Computed values

Formula	Symmetry	System	Functional	Remark	Result
Mg2Au9Zn	P4/mmm	Ga substituting for Au (site 1 of 4), 1 in 18	hybrid DFT (HSE06)	doubtful	DOS within ~0.4 eV of EF 0.260 states/eV per atom
tetragonal AgHg2AlTe4	I-42m	mercury-site indium, In doping level: 10%	DFT (r2SCAN)	-	a 6.487 Å; c 12.67 Å; average distance from the dopant site to its 4 nearest neighbors 2.869 Å; ΔV_atom/V_atom 0.889 %
(110)-oriented tetragonal MoGeO4 surface	I41md	6.8-Å-thick slab	hybrid DFT (HSE06)	-	theoretical VBM–CBM gap 1.84 eV
(110)-oriented rock-salt ScSe surface	Fm-3m	9.5-Å-thick slab	r²SCAN+D3(BJ)	-	work function φ 3.03 eV
monoclinic In5Al3P8	Cm	phosphorus-site germanium (site 1 of 8), 1 out of 16	hybrid DFT (HSE06)	doubtful	theoretical largest spacing between adjacent energy levels near the Fermi level 1.347 eV; total spin moment per cell 0.000 μ_B; maximum local spin moment 0.000 μ_B
tetragonal RuSi7Ge8	P-4m2	well-separated dopants	mBJ	-	theoretical largest spacing between adjacent energy levels near the Fermi level 0.587 eV; theoretical gap between the highest occupied and lowest unoccupied levels 0.587 eV
(100)-oriented tetragonal Ni2CuAl surface	I4/mmm	3.7-Å-thick slab	hybrid DFT (HSE06)	doubtful: it includes the strain energy of another functional's geometry	surface formation energy 2.01 J/m^2
trigonal Zr3S2Te4	P3m1	zirconium-site bismuth (site 2 of 3), 1 out of 12	rVV10	-	ΔE_sub 3.13 eV
triclinic Ba2Ru7O18	P-1	oxygen-site aluminum (site 3 of 9), 1 out of 18	hybrid DFT (HSE06)	-	DOS within ~0.4 eV of EF 0.254 states/eV per atom
orthorhombic Ti5Nb	Amm2	-	DFT (PBEsol)	-	formation enthalpy 0.05 eV per atom
(010)-oriented orthorhombic Sc7Ge2Te2 surface	Imm2	6.9-Å-thick slab	DFT (r2SCAN)	-	surface formation energy 1.51 J/m^2
In2Ga2NSb3	C2	S substituting for N, 1 in 4	N12	doubtful: it includes the strain energy of another functional's geometry	ΔE_sub -1.17 eV
monoclinic InGaSb2	Pm	antimony-site sulfur (site 5 of 6), 1 out of 12	hybrid DFT (HSE06)	doubtful: it includes the strain energy of another functional's geometry	ΔE_sub -0.02 eV
Ca2AgIn	Pmma	(110) surface, 9.1 Å film	DFT (r2SCAN)	-	DOS within ~0.2 eV of EF 0.690 states/eV per atom
monoclinic Ba2PdGa2	C2/m	-	PET-MAD-S 1.6 (machine-learned potential)	without LO-TO splitting	highest-frequency Γ mode without LO–TO splitting 165 cm⁻¹
(11-20)-oriented hexagonal La2Ni3Ge surface	P-6m2	8.2-Å-thick slab	hybrid DFT (HSE06)	-	work function φ 3.54 eV